Computed values

| compound | case | method | remark | result |
|---|---|---|---|---|
| reaction Sc(N(CH3)2)* + H* → Sc* + HN(CH3)2* on Sc/Si-terminated ScSi(010) (axes c < a < b) | - | RPBE//rev-vdW-DF2 | the saddle is only one stage's, and another may be higher; DFT didn't follow the whole path | activation barrier from the separately adsorbed reactants 1.81 eV |
| reaction Ir(EtCp)(chd)* + O* → Ir(chd)* + cyclo[C(CH2CH3)(O)CHCHCHCH]* on Ir(111) precovered with 7.4 O per nm² | 1.61 nm² cell, chd: 1,3-cyclohexadiene | optB88-vdW//rev-vdW-DF2 | the same calculation in rev-vdW-DF2 missed its lab check on clean surfaces' barriers; includes a transfer of charge that depends on the cell, and is probably overstated; an adsorbed state may be short-lived; the path may rise further; only an estimate, as no saddle converged | activation barrier from the separately adsorbed reactants 1.43 eV |
| elementary step WCl₆(ads) + H(ads) → WCl₅(ads) + HCl(ads) on tetragonal WSi₂(112) (Si termination) precovered with 7.2 H nm⁻² | surface cell area 1.24 nm² | r²SCAN+rVV10//rev-vdW-DF2 | the same calculation in rev-vdW-DF2 missed its lab check on clean surfaces' barriers; the layer rearranges into a higher form than its reference, and a lower one may exist; a ligand has nearly left the adsorbed molecule | activation barrier from the separately adsorbed reactants 2.23 eV |
| elementary step Al(C₂H₅)₃Cl(ads) + ZrCl₃(ads) → Al(C₂H₅)₂Cl(ads) + Zr(C₂H₅)Cl₃(ads) on Al-terminated D0_23 ZrAl₃(110) | - | r²SCAN+rVV10//rev-vdW-DF2 | the same calculation in rev-vdW-DF2 missed its lab check; the saddle is only one stage's, and another may be higher; DFT didn't follow the whole path | activation barrier from the separately adsorbed reactants 0.30 eV |
| HfSi(210) surface step from H₂O* + I* to HI* + OH* (reaction on the Si-terminated slab, bulk cell b < c < a) | - | RPBE//rev-vdW-DF2 | a lower minimum lies just before the saddle | activation barrier from the separately adsorbed reactants 1.08 eV |
| surface reaction Si₂H₆* + Cl* → SiH₃SiH₂* + HCl* on an Co/Si-terminated CoSi(100) slab precovered with 8.5 Cl adatoms per nm² | surface cell area 1.17 nm² | RPBE//rev-vdW-DF2 | the surface itself rearranges; it may split as it lands; the layer rearranges into a higher form than its reference, and a lower one may exist | activation barrier from the separately adsorbed reactants 2.62 eV |
| reaction Ru(EtCp)(dmpd)* + O* → Ru(cyclo[C(CH2CH3)CCHCHCH])(dmpd)* + OH* on Ru(10-15) precovered with 5.9 O per nm² | 1.69 nm² cell, dmpd: 2,4-dimethylpentadienyl | r²SCAN+rVV10//rev-vdW-DF2 | the same calculation in rev-vdW-DF2 missed its lab check on clean surfaces' barriers; the layer rearranges into a higher form than its reference, and a lower one may exist; the barrier may be far too high, as the path may not begin at the reactant's lowest pose; the search may have missed a lower arrangement of the layer | activation barrier from the separately adsorbed reactants 1.66 eV |
| H transfer from CH₃OH* to Me-amd* to form HMe-amd* and CH₃O* on Co(0001) | HMe-amd: N,N'-dimethylacetamidine, Me-amd: N,N'-dimethylacetamidinate | rev-vdW-DF2 | this method missed its lab check | activation barrier from the separately adsorbed reactants 0.16 eV |
| HI* + F* → HF* + I* on Mo(110) predosed to 10.7 F per nm² | surface cell area 1.12 nm² | rev-vdW-DF2 | this method missed its lab check on clean surfaces' barriers; an adsorbed state may be short-lived; the layer rearranges into a higher form than its reference, and a lower one may exist; the layer has a lower arrangement that the search missed | activation barrier from the separately adsorbed reactants 0.23 eV; reverse activation barrier from the separately adsorbed products 1.28 eV |
| surface step H₂* + F* → HF* + H* over Al/Ru-terminated RuAl(110) | - | optB88-vdW//rev-vdW-DF2 | the same calculation in rev-vdW-DF2 missed its lab check; DFT didn't follow the whole path; the saddle is mainly another motion than the bond's breaking | activation barrier from the separately adsorbed reactants 1.05 eV |
| surface step H₂* + F* → HF* + H* over Hf/N-terminated HfN(100) | - | rev-vdW-DF2 | this method missed its lab check; freeing the products takes more than this barrier; only an estimate, as no saddle converged; a reactant or product has no intact minimum | activation barrier from the separately adsorbed reactants 1.55 eV |
| reaction Ti(N(CH3)2)2Cl2* + H* → Ti(N(CH3)2)Cl2* + HN(CH3)2* on Al-terminated Al3Ti(110) precovered with 17.1 H per nm² | surface cell area 1.4 nm² | r²SCAN+rVV10//rev-vdW-DF2 | the same calculation in rev-vdW-DF2 missed its lab check on clean surfaces' barriers; the layer rearranges into a higher form than its reference, and a lower one may exist; the surface itself rearranges; the search may have missed a lower arrangement of the layer | activation barrier from the separately adsorbed reactants 1.49 eV |